According to r²SCAN, the Ti₂RuNiGe₂ (110) surface [Pmn2₁, no. 31] (9.7-Å-thick slab) has a theoretical VBM–CBM gap of 0.00 eV.

At the HSE level, AgCuGa₄ [P4/mmm, no. 123] shows a theoretical VBM–CBM gap of 0.00 eV.

According to optB88-vdW, the Mg₂ZrIr₃ (010) surface [Cmmm, no. 65] (20.1-Å-thick slab) has a theoretical VBM–CBM gap of 0.00 eV.

According to HISS, the (101) surface of TiNiGe2 [P4/nmm] (10.1 Å film) has a theoretical VBM–CBM gap of 0.00 eV.

At the HSE level, the HfTa₅Mo₄ (101) surface [P4/mmm, no. 123] (12.6-Å-thick slab) shows a theoretical VBM–CBM gap of 0.00 eV.

According to HSE06+D3(BJ), a 2D form of VOF₃ [P2₁/c, no. 14] (N = 2 layers) has a theoretical VBM–CBM gap of 5.47 eV.

At the GGA-PBEsol level, the Ir₂InGa (110) surface [P4/mmm, no. 123] (8.4-Å-thick slab) shows a theoretical VBM–CBM gap of 0.00 eV.

At the WC level, the LiPdH (110) surface [P4/mmm, no. 123] (9.7-Å-thick slab) shows a theoretical VBM–CBM gap of 0.00 eV.

According to vdW-DF2, the (010) surface of La2PdCu [Amm2] (7.9 Å film) has a theoretical VBM–CBM gap of 0.00 eV.

According to HSE, the (110) surface of Y3Au2Zn3 [Cmcm] (8.1 Å film) has a theoretical VBM–CBM gap of 0.00 eV.

At the HSE level, Ag2HgSiS3Se [Cm] shows a theoretical VBM–CBM gap of 1.38 eV.

According to HSE, Cs₂Zn₇CdP₂As₄ [Fmm2, no. 42] has a theoretical VBM–CBM gap of 0.56 eV.

According to HISS, the YNbN₂O (010) surface [Pmc2₁, no. 26] (6.2-Å-thick slab) has a theoretical VBM–CBM gap of 2.90 eV.

At the GGA-PBEsol level, Pb3SnTeSSe2 [C2/m] (remark: doubtful: the gap is so narrow that the bands may be crossed or inverted) shows a theoretical VBM–CBM gap of 0.02 eV.

According to GW (G0W0@PBE), Rb2GeCl3Br [Fmm2] has a theoretical VBM–CBM gap of 2.58 eV.

At the HISS level, the In₃Sn (111) surface [Pm3̄m, no. 221] (10.8-Å-thick slab) shows a theoretical VBM–CBM gap of 0.00 eV. In the lab, bulk In3Sn (I4/mmm) shows a band gap of 0 eV (a metal, no gap).